DFT results

With PBEsol, we obtain for the band of the bend of OH bonded to Hf and Si (mixed with the O-C stretch of CH3 bonded to O; one mode per cell) at the reacting site after the step O-Hf(OMe)3* + H2S → O-Hf(OMe)2(SH)* + MeOH (earlier: Hf(OMe)4 monomer binds at O-H and loses OMe as MeOH) on α-cristobalite SiO₂(101) with a single-silanol density of 4.9 nm⁻² (in-plane cell area of 1.6 nm²) (remark: such values missed their lab check in r2SCAN+rVV10; the product may have lower forms) a harmonic wavenumber of 1137 1/cm.

Calculations on a C atom (in C6MoO5; bonded to O and Mo; one of 5 alike) of reacted Mo(CO)6 (split into C6MoO5 (on Al) and O (on Al)) on clean (111) surface of aluminum (θ = 0.91 nm⁻²) with PBEsol ΔSCF on r²SCAN+rVV10 geometries (remark: its lab check passed, but had no case like this; other products may be lower) yield a C 1s BE (vs. EF, one-point calibration to experiment) of 286.16 eV.

Calculations on Y on a lattice site (Y_Ge) in Ge (at the measured lattice, charge 0, spin 1/2, about C3v symmetry, nucleus: Ge with 4 Ge at 2.46 to 2.52 Å, 2.52 Å from the atom with the most spin, mean of 3 alike) with HSE06 (remark: this charge is never the stable one; probably depends on the cell's size; sensitive to the k-mesh; the isotropic part lacks core polarization) yield a ⁷³Ge hyperfine principal value A1 (ordered by increasing magnitude) of -9.16 MHz, a ⁷³Ge principal hyperfine coupling constant of intermediate magnitude of -9.78 MHz and a principal ⁷³Ge HFCC of greatest magnitude of -14.4 MHz.

Calculations on the band of the Si-Si stretch of SiH3 bonded to Si (mixed with the motion of the slab's own bonds; one mode per cell) at the reacting site after the step SiH3CH3(g) → SiH3* + CH3* (at the two atoms of one dimer (bare Si and bare Si)) on otherwise H-passivated Si(001)-(2×1) surface (in-plane cell area of 2.4 nm²) with rev-vdW-DF2 (remark: the product may have lower forms) yield a harmonic wavenumber of 455 1/cm.

With HSE06, we obtain for Cr at the Ti position (Cr_Ti) in anatase TiO₂ (space group I4₁/amd) (charge +1, spin 1/2, about Cs symmetry, nucleus: Cr with 6 O at 1.63 to 2.07 Å, part of the defect and with the most spin) a spin density integrated over the atom's Voronoi cell of 1.177 electrons, a s-projected spin magnetization within the atom's PAW sphere of 0.009 electrons, a Np↑ − Np↓ in the atom's PAW sphere of 0.014 electrons and a d contribution to the site's PAW-sphere spin magnetisation of 1.169 electrons.

With r²SCAN+rVV10, we obtain for single Mg atom on free-standing ML 1T-HfSe₂ with a top-bottom Se vacancy pair at the shortest possible separation (at the transition state for crossing the sheet) (remark: the spin state depends on the k-mesh) a Hirshfeld-partitioned spin magnetization on Mg of 0.00 Bohr magnetons and a total spin moment M_tot of 0.0 Bohr magnetons.

With harmonic transition-state theory on RPBE//rev-vdW-DF2, we obtain for the Al(CH₃)F₂* fragmentation step giving AlF₂* + CH₃* on a RuAl(110) slab with an Al/Ru mixed termination a log10 k_fwd (s⁻¹) at 200 °C of 12.2, a log10 k_fwd (s⁻¹) at 300 °C of 12.3, a log10 k_fwd (s⁻¹) at 400 °C of 12.3, a log10 of the backward rate constant in site⁻¹ s⁻¹ at 300 °C and unit coverages of 11.9 and a log10 of the reactive sticking coefficient at 300 °C of 0.0.

With r²SCAN on HSE06 geometries, we obtain for Hf on Al's site next to a vacancy of Al in α-Al2O3 (space group R-3c) (charge +1, spin 3/2, about C1 symmetry, nucleus: Hf with 6 O at 1.92 to 2.25 Å, part of the defect, 4.34 Å from the atom with the most spin) (remark: the ground state is unsure) a spin density integrated over the atom's Voronoi cell of 0.000 electrons.

With PBEsol, we obtain for an adsorbed W monomer on compressively strained Pt(111) (1.5%, biaxial) (remark: the same calculation in r2SCAN+rVV10 missed its lab check on metal adatoms) an atomic adsorption energy with respect to the isolated atom (negative means binding) of -6.720 eV.

Calculations on F loss from MoF₅* to give MoF₄* and F* on the Si-terminated (112) facet of tetragonal-phase MoSi₂ already carrying 19.4 Mo adatoms per nm² (in-plane cell area 1.24 nm²) with r²SCAN+rVV10//rev-vdW-DF2 (remark: the same calculation in rev-vdW-DF2 missed its lab check on clean surfaces' barriers; the surface itself rearranges; an adsorbed state may be short-lived; it may split as it lands; the barrier may be far too high, as the top wasn't joined to the reactant; no saddle, as the path falls straight to the products; further bonds break past the saddle) yield a barrier along the proposed path, relative to the adsorbed reactant of 0.43 eV.

With r²SCAN+rVV10, we obtain for a freestanding (001)-oriented tetragonal Hf₀.₅Zr₀.₅O₂ (P42/nmc) thin film with a thickness of 6 cation layers (indices based on a 3.6 × 3.6 × 5.2 Å unit cell, layered Hf/Zr ordering, 2 adsorbed H₂O per face, 26 Å² surface cell) (remark: not checked against measurements; it may have no barrier to the lower form; only metastable) an excess energy over the most stable geometry identified for the same slab of 55 meV per cation.

Calculations on a Mn interstitial defect (Mnᵢ) in Ti₂AlN (space group P6₃/mmc) with optB86b-vdW on r²SCAN geometries (remark: not checked against measurements) yield a heat of solution of Mn from bulk manganese of 2.39 eV.

With LAK on r²SCAN+rVV10 geometries, we obtain for substitutionally Br-doped HfS₂ (P-3m1, 5.56% of S sites, 1.7×10²¹ cm⁻³) (layered bulk, neutral dopants in a periodic supercell, undoped r2SCAN+rVV10 lattice parameters, without SOC) (remark: not checked against measurements) a doped-to-undoped band velocity ratio at the Fermi surface, corrected for supercell band folding of 0.95, a spectral weight of the band crossing EF after unfolding of 95 %, a site-projected band weight on Br (Fermi surface) of 0.7 % and a pre-doping band weight on the replaced atom at EF of 1.4 %.

With rev-vdW-DF2, we obtain for interstitial oxygen in the subsurface region of stepped Ir(211) (most favorable subsurface site in the top 2.15 Å for the most weakly adsorbed atom at a coverage of 5.5 O atoms per nm² (4 per supercell), the rest left on the surface) (remark: this method missed its lab check on pure metals) an energy relative to adsorbed O of 2.08 eV.

Calculations on an In atom (bonded to 6 O; 3.70 Å from the defect) at an O vacancy with one H 3.2 Å away (charge -1; as H on metal; the missing O was bonded to 3 Ga; the metals nearest to the vacant site are Ga at 1.6 Å, In at 1.8 Å, Ga at 2.1 Å, Ga at 3.1 Å and Ga at 3.4 Å) in non-crystalline In-Ga oxide of metal composition In:Ga = 1:5 with r2SCAN (remark: not checked against measurements; a learned potential made the glass; metals trap two of the electrons, and in HSE06 such forms are almost never as stable as charge +1; without the cell's charged background, about 0.2 eV higher per unit of positive charge; with the core hole its sign may differ) yield an initial-state In 1s binding energy relative to the average for indium in the defect-free film of -0.47 eV and an initial-state chemical shift of the In 1s XPS binding energy from the same atom's defect-free value of 0.11 eV.

With r²SCAN+rVV10, we obtain for the band of the bend of OH bonded to two Zr (the 3rd highest in wavenumber of 3 such; 3 modes per cell) at the reacting site before the step O-H* + MoO2Cl2 → O-MoO2Cl* + HCl on hydroxylated monoclinic ZrO2(001), with 7.5 bridging OH per nm² (1.1 nm² cell) (remark: less sure, as it couples to atoms that were held) an assigned motion's contribution to the vibrational band of 79 %.